ωB97M-V/SMD//B3LYP-D4 gives the ZrF3-NHZr(OH)3 + HF/H3O⁺ reaction (aq, Zr–N cleavage, cluster model of oxidized Zr nitride surface) (3 further explicit waters, etchant at 1 mol/L, its parts already together, a path on which the metal first binds the new group) (remark: this method missed its lab check; the metal has fewer neighbors than in many solids, so may react far more easily than its film; the metal may hold too few waters; ωB97M-V's barriers on metals are below measured ones; forms with a further bridge, which can be much lower, were left out) an activation free energy at 25 °C (largest rise from the reactants or any earlier minimum) of 62.9 kJ mol⁻¹ and a log10 of the reaction rate per bond in 1/s from the Eyring equation at 25 °C with the preassociated etchant complex at 1 M of 1.8.